Within r2SCAN with HSE06 band edges, a Zr interstitial (Zr$_{i}$) in Ca$_{2}$Zr$_{3}$O$_{8}$ (space group C2/m, #12) (remark: further charges may be stable) is found to have a number of unpaired spins in charge state +4 of 0.00, a number of unpaired spins in charge state +3 of 1, a number of unpaired spins in charge state +1 of 1 and a number of unpaired spins in charge state 0 of 0.00.

Within r2SCAN with HSE06 band edges, N at the O position (NO) in magnesium oxide is found to have a number of unpaired spins in charge state +2 of 3, a number of unpaired spins in charge state +1 of 2, a number of unpaired spins in charge state 0 of 1 and a number of unpaired spins in charge state -1 of 0.00.

Vanadium at the Ca position in Ca$_{3}$SiO (space group Imma, #74) (on the 8g position, fractional coordinates 0.25, 0.52, 0.25) was studied in r2SCAN with HSE06 band edges, where its number of unpaired spins in charge state 0 equals 3.

Within r2SCAN with HSE06 band edges, Mn at the Sn position (MnSn) in ilmenite-type magnesium metastannate (space group R$\bar{3}$, #148) is found to have a number of unpaired spins in charge state +2 of 1, a number of unpaired spins in charge state +1 of 2, a number of unpaired spins in charge state 0 of 3 and a number of unpaired spins in charge state -1 of 4.

C on O's site in Ag2GeO3 (space group P212121) (site 4a at 0.19 0.64 0.71) was studied in r2SCAN with HSE06 band edges, where its number of unpaired spins in charge state +2 equals 0.00, its number of unpaired spins in charge state +1 equals 1 and its number of unpaired spins in charge state 0 equals 2.

Sr on the Sc site (SrSc) in Sr$_{2}$BiScO$_{6}$ (space group P2$_{1}$/c, #14) was studied in r2SCAN with HSE06 band edges (remark: further charges may be stable), where its number of unpaired spins in charge state +1 equals 0.00, its number of unpaired spins in charge state 0 equals 1 and its number of unpaired spins in charge state -1 equals 0.00.

Within r2SCAN+rVV10 with HSE06 band edges, S at the O position (SO) in LiTlHPO$_{3}$ (space group C2, #5) (on the 4c site with fractional coordinates (0.15, 0.56, 0.59)) (remark: further charges may be stable) is found to have a number of unpaired spins in charge state +1 of 1 and a number of unpaired spins in charge state 0 of 0.00.

Within r2SCAN with HSE06 band edges, La at the Zr position (LaZr) in tetragonal zirconia is found to have a number of unpaired spins in charge state +1 of 0.00, a number of unpaired spins in charge state 0 of 1 and a number of unpaired spins in charge state -1 of 0.00.

Cl at the O position (ClO) in niobium oxytrifluoride (space group Cmcm, #63) was studied in r2SCAN+rVV10 with HSE06 band edges (remark: further charges may be stable), where its number of unpaired spins in charge state +1 equals 0.00 and its number of unpaired spins in charge state 0 equals 1.

Within r2SCAN with HSE06 band edges, an O monovacancy (VO) in orthorhombic lanthanum yttrium oxide (space group Pnma, #62) (Wyckoff position 8d at (0.19, 0.57, 0.69)) (remark: further charges may be stable) is found to have a number of unpaired spins in charge state +2 of 0.00, a number of unpaired spins in charge state +1 of 1, a number of unpaired spins in charge state 0 of 0.00, a number of unpaired spins in charge state -1 of 1 and a number of unpaired spins in charge state -2 of 2.

N at the O position (NO) in molybdenum trioxide (space group Pna2$_{1}$, #33) (Wyckoff site 4a, x = 0.2, y = 0.29, z = 0.46) was studied in r2SCAN with HSE06 band edges, where its number of unpaired spins in charge state +3 equals 0.00, its number of unpaired spins in charge state +2 equals 1, its number of unpaired spins in charge state +1 equals 0.00 and its number of unpaired spins in charge state -1 equals 0.00.

O vacancy in orthorhombic-I HfO2 (space group Pbca) (site 8c at 0.0 0.02 0.74) was studied in r2SCAN with HSE06 band edges (remark: further charges may be stable), where its number of unpaired spins in charge state +2 equals 0.00, its number of unpaired spins in charge state +1 equals 1, its number of unpaired spins in charge state 0 equals 0.00, its number of unpaired spins in charge state -1 equals 1 and its number of unpaired spins in charge state -2 equals 0.00.

Within r2SCAN with HSE06 band edges, La on Sr's site in Sr2GeO4 (space group Pna21) (site 4a at 0.13 0.73 0.77) is found to have a number of unpaired spins in charge state +1 of 0.00, a number of unpaired spins in charge state 0 of 1 and a number of unpaired spins in charge state -1 of 0.00.

A F monovacancy (VF) in strontium nitride fluoride (space group Fd$\bar{3}$m, #227) was studied in r2SCAN with HSE06 band edges, where its number of unpaired spins in charge state +1 equals 0.00, its number of unpaired spins in charge state 0 equals 1 and its number of unpaired spins in charge state -1 equals 0.00.

Within r2SCAN with HSE06 band edges, a Zn monovacancy (VZn) in MgZn$_{2}$(AsO$_{4}$)$_{2}$ (space group P2$_{1}$/c, #14) (remark: further charges may be stable) is found to have a number of unpaired spins in charge state +2 of 0.00, a number of unpaired spins in charge state +1 of 1, a number of unpaired spins in charge state 0 of 0.00, a number of unpaired spins in charge state -1 of 1 and a number of unpaired spins in charge state -2 of 0.00.

Mg at the Bi position (MgBi) in rhombohedral bismuth triiodide was studied in r2SCAN+rVV10 with HSE06 band edges (remark: further charges may be stable), where its number of unpaired spins in charge state 0 equals 1 and its number of unpaired spins in charge state -1 equals 0.00.

N at the Se position (NSe) in defect chalcopyrite HgAl$_{2}$Se$_{4}$ was studied in r2SCAN with HSE06 band edges (remark: further charges may be stable), where its number of unpaired spins in charge state 0 equals 1 and its number of unpaired spins in charge state -1 equals 0.00.

A Si monovacancy (VSi) in orthorhombic iron disilicide (on the 16g position, fractional coordinates 0.13, 0.23, 0.45) was studied in r2SCAN with HSE06 band edges (remark: further charges may be stable), where its number of unpaired spins in charge state 0 equals 0.00, its number of unpaired spins in charge state -1 equals 1, its number of unpaired spins in charge state -2 equals 2, its number of unpaired spins in charge state -3 equals 1 and its number of unpaired spins in charge state -4 equals 0.00.

Within r2SCAN with HSE06 band edges, N at the O position (NO) in BaGa$_{4}$O$_{7}$ (space group Pmn2$_{1}$, #31) (site multiplicity 4, Wyckoff letter b, coordinates 0.23, 0.85, 0.36) is found to have a number of unpaired spins in charge state +1 of 0.00, a number of unpaired spins in charge state 0 of 1 and a number of unpaired spins in charge state -1 of 0.00.

Within r2SCAN with HSE06 band edges, Sb at the Ge position (SbGe) in ordered Ge$_{0.25}$Si$_{0.75}$O$_{2}$ (space group P3$_{2}$21, #154) is found to have a number of unpaired spins in charge state +1 of 0.00, a number of unpaired spins in charge state 0 of 1 and a number of unpaired spins in charge state -1 of 0.00.

A Pd monovacancy (VPd) in Sr$_{3}$ZnPdO$_{6}$ (space group R$\bar{3}$c, #167) was studied in r2SCAN with HSE06 band edges (remark: further charges may be stable), where its number of unpaired spins in charge state +1 equals 1, its number of unpaired spins in charge state 0 equals 0.00, its number of unpaired spins in charge state -2 equals 0.00 and its number of unpaired spins in charge state -4 equals 0.00.

Within r2SCAN+rVV10 with HSE06 band edges, H at an interstitial site (H$_{i}$) in P-phase copper(I) tetrathiomolybdate is found to have a number of unpaired spins in charge state +1 of 0.00 and a number of unpaired spins in charge state 0 of 1.

F on O's site in Na8Ga2O7 (space group P21/c) (site 4e at 0.04 0.65 0.61) was studied in r2SCAN with HSE06 band edges (remark: further charges may be stable), where its number of unpaired spins in charge state +1 equals 0.00 and its number of unpaired spins in charge state 0 equals 1.

Within r2SCAN with HSE06 band edges, K on Ba's site in Ba2Si3O8 (space group P21/c) (site 4e at 0.08 0.23 0.11) (remark: further charges may be stable) is found to have a number of unpaired spins in charge state 0 of 1 and a number of unpaired spins in charge state -1 of 0.00.